{"formula": "FeB-type HfSi", "xc": "derived from r²SCAN and from the RPA on formation and cohesion (on r²SCAN's orbitals)", "heat of formation per volume by the RPA [kJ/cm³]": 7.03}